Computed values

## Cu(111) (clean surface), ordered monolayer of the alcohol C12H26O (R-OH → RO* + ½ H2, R = dodecyl), molecules packed at 4.55 per nm², 1 to a cell
BEEF-vdW on rev-vdW-DF2 geometries results
remark: this kind of calculation missed its lab check; such changes were mostly too negative
work function change upon coating: -1.49 eV